Calculated properties

WReSe4 (Cm) by DFT-r2SCAN (remark: doubtful: it includes the strain energy of another functional's geometry) -> formation energy per atom -0.4 eV/atom
1T-titanium diselenide by DFT-r2SCAN (remark: doubtful: it includes the strain energy of another functional's geometry) -> formation energy per atom -1.3 eV/atom
In2Al3Ga3As8 (C2) by DFT-PBEsol -> formation energy per atom -0.3 eV/atom
MgHfN2 (I-42d) by LAK (remark: doubtful: it includes the strain energy of another functional's geometry) -> formation energy per atom -1.5 eV/atom
NiSi2 (Fm-3m) by DFT (LDA) -> formation energy per atom -0.5 eV/atom; vs experiment: formation enthalpy = -20.85 kcal/mol, or -0.3014 eV/atom (298 K)
TiMoTe3Se, sheet by DFT-PBE -> formation energy per atom -0.5 eV/atom
zirconium silicon telluride (P4/nmm) by DFT-PBE (remark: doubtful: it includes the strain energy of another functional's geometry) -> formation energy per atom -0.8 eV/atom
ordered Sb2S1.5Se1.5 (Pm) by r2SCAN+D3(BJ) -> formation energy per atom -0.3 eV/atom